Simulation summary

Compound	Symmetry	Case	experiment	Method	Remark	Result
GeClBr	C2/m	-	-	LDA	-	theoretical smallest valence-to-conduction band gap at the same k-point 2.342 eV
Ni₇AgCuSn₃	Imm2	-	-	HISS	-	theoretical E_gap 0.00 eV
InCuS₂	R3̄m	-	InCuS2 (chalcopyrite, I-42d): bulk modulus = 71.1 GPa	MACE-MPA-0+D3(BJ) (machine-learned potential)	-	bulk modulus B_0 65 GPa
Hf2NbS3Te3	P3m1	-1% biaxial strain in the (0001) plane	-	r²SCAN+D3(BJ)	-	length of lattice vector a 3.644 Å; unit-cell edge length c 19.23 Å; crystallographic density D_x 6.976 g/cm^3; nearest-neighbor distance averaged over all atoms 2.658 Å; shortest Nb–neighbor distance in the first coordination shell 2.499 Å; maximum first-shell Nb–neighbour separation r_max 2.499 Å
Zr₂Ta₃Cr	R3̄m	-1.2% [11̄00] uniaxial strain	-	HSE06	-	DOS near E_F (about ±0.2 eV) 0.811 states/eV per atom
Ge₃Si₂C	P3m1	6 GPa	-	r²SCAN	-	volume 17.2 Å3/atom
CoPtNi₂Ge₂	P4mm	lattice parameters set to PdPtNi₂Ge₂ values	-	SCAN+rVV10	-	magnetization M 0.17 Bohr magnetons per atom
silicon dioxide	P6₃22	-2.4% [0001] uniaxial strain	unstrained SiO2 (quartz, P3121): refractive index = 1.542 (single crystal, at 589.3 nm); unstrained SiO2 (α-quartz, P3121): exciton binding energy = 0.6 eV (single crystal, approximate, absorption edge minus first exciton peak)	HSE06+BSE	-	binding energy of the lowest Q = 0 exciton 1.312 eV; refractive index n at 589 nm with electron-hole interaction 1.502
CuPt2AgAl4	Cmmm	-	-	PBEsol	-	volume 14.4 Å3/atom
Pd₃Ni₇	C2/m	-	-	PET-OMat-S (machine-learned potential)	-	volume 12.2 Å3/atom
Nd₂Co₂Al	Immm	-	-	PET-OMat-S (machine-learned potential)	doubtful: it relaxed to a cell whose proportions differ from the given one's by over 8%	volume 20.0 Å3/atom
chalcopyrite ZGP	-	(110)-plane biaxial strain: -1.5%	-	PET-OMat-S (machine-learned potential)	-	elastic strain energy 4.776 meV per atom; average in-plane stress (σ_xx + σ_yy)/2 (tensile > 0) -2.542 GPa
wolframite nickel(II) tungstate	-	+4.5% [010] uniaxial strain	unstrained NiWO4 (wolframite, P2/c): band gap = 2.97 eV	HSE06	-	theoretical E_gap 3.60 eV
KIrS₂	P3̄m1	-	-	HSE06	-	volume 20.2 Å3/atom
HfOs₄Zn₂Ge	P4/mmm	-	-	PBEsol	-	volume 14.3 Å3/atom
HfMn2P2	I4/mmm	-	-	SevenNet-l3i5 (machine-learned potential)	doubtful: it relaxed to a cell whose proportions differ from the given one's by over 8%	polycrystalline shear modulus in the Voigt-Reuss-Hill approximation 45.30 GPa; Hill Young's modulus E_H 127.2 GPa; stiffness matrix element C11 282.2 GPa; stiffness matrix element C12 213.4 GPa; stiffness matrix element C13 174.8 GPa; stiffness matrix element C33 308.5 GPa